When Mg3WN4 [Fmm2] is calculated with r2SCAN+rVV10, the calculated band gap E_g is 1.63 eV.
When KHCl2 [Pnnm] is calculated with DFT-r2SCAN, the dn_avg/dP is 31.05 10⁻³ per GPa, the stress-optical constant C_max is 86.82 per TPa, the maximum M_2 (longitudinal acoustic mode) is 24.83 10⁻¹⁵ s³/kg and the maximum Brillouin figure of merit n⁷p²/(ρv) is 392.1 10⁻⁹ m² s/kg.
We ran at 0 K, r2SCAN on MoRb3O3F3 [R3] and found that its maximum clamped Pockels coefficient r^S is 3.54 pm/V, its maximum clamped electro-optic figure of merit n³r is 12.4 pm/V and its constant-strain n³r normalised by the permittivity along the field for the most favourable direction is 1.84 pm/V.
We ran DFT-r2SCAN on Hf2ScLiN4 [I-4m2] and found that its theoretical density is 8.63 g/cc, its energy above the convex hull of competing phases is 47 meV per atom, its E_coh is 6.51 eV atom⁻¹ and its D(E_F) is 0.05 per eV per atom.
We ran r2SCAN+D4 on TiOCl2 [Immm] and found that its magnetization M is 0.00 μB/atom.
When CdCs2Ge4 [Imm2] (gap: own, wavelength: 1550, thickness: 500) is calculated with r2SCAN+rVV10 with independent particles and r2SCAN+rVV10's gap, the electronic contribution to the relative permittivity at the independent-particle level is 7.95.
We ran DFT-r2SCAN on NaBa2Au3 [P-3m1] and found that its formation energy is -0.63 eV atom⁻¹.
We ran r2SCAN+rVV10 on Y2Te5O13 [P-1] (remark: without LO-TO splitting) and found that its top zone-centre optical mode is 821 cm-1.
We ran DFT-r2SCAN on AcYF6 [Pm-3] and found that its magnetization M is 0.00 μB/atom.
When Ga4Pt4Dy3 [Immm] is calculated with DFT-r2SCAN, the formation energy is -1.06 eV atom⁻¹.
When zircon-type ScPO4 [I41/amd] is calculated with DFT-r2SCAN, the magnetization M is 0.00 μB/atom.
When AgTlTe [F-43m] is calculated with DFT-r2SCAN (remark: without LO-TO splitting), the top zone-centre optical mode is 72 cm-1.
We ran r2SCAN+rVV10 on YRa2SbO6 [Fm-3m] and found that its magnetization M is 0.00 μB/atom.
When Hg4Mg [Im-3m] is calculated with DFT-PBEsol, the theoretical density is 10.29 g/cc and the D(E_F) is 0.32 per eV per atom.
When Na2O2 [P42/mnm] is calculated with r2SCAN+rVV10, the magnetization M is 0.00 μB/atom.
We ran r2SCAN+rVV10 on Nb3Tl2S6 [R32] and found that its minimum ħω_p over polarizations is 0.21 eV, its fraction of incident solar radiation absorbed by a flat surface is 66 %, its plasmonic figure of merit −ε′/ε″ at 633 nm is 0.00 and its R at 633 nm is 27 %.